DFT (r2SCAN) gives Hg3In2 (space group I-43d, #220) a density of 9.92 g/cm³, an energy above competing phases of 85 meV/atom, a cohesive energy of 1.17 eV/atom and a states at Fermi level of 0.44 per eV per atom.

DFT (r2SCAN) predicts that the (110) surface of HgZnS2 (space group I-42d) has a surface energy of 0.38 J/m2.

DFT (r2SCAN) predicts that LaTaO4 (space group P21/c) has a formation energy of -3.48 eV/atom.

r²SCAN, Reuss's bound at 300 K predicts that Y5Th3B20 (space group P1, #1) has a Reuss bulk modulus at 300 K by r2SCAN of 131.4 GPa.

Boltzmann equation in r²SCAN+rVV10 predicts that ZnSi2Te (space group R3m, #160) (temperature: 300) has a mean lattice thermal conductivity in r2SCAN with dispersion forces at 300 K of 21.2 W/(m K), a lattice thermal conductivity in its worst direction at 300 K by the Boltzmann equation in r2SCAN of 15.24 W/(m K), a ratio of the best direction's lattice thermal conductivity to the worst's at 300 K by the Boltzmann equation in r2SCAN of 1.59, a mean width of the phonons, as a share of their frequency, at 300 K by the Boltzmann equation in r2SCAN of 0.58 % and a share of the lattice thermal conductivity that is tunnelling between modes at 300 K by the Boltzmann equation in r2SCAN of 0.25 %.

hybrid DFT (HSE06) predicts that majindeite (Mg2Mo3O8) has a computed band gap of 2.98 eV.

DFT (r2SCAN) predicts that Fe2CoAs2P4 (space group P-1, #2) has a magnetic moment of 0.00 μB/atom.

DFT (r2SCAN) predicts that Ca2AlTaN4(101) surface (space group I-4, #82) (remark: may be polar) has a surface energy of 1.46 J/m2.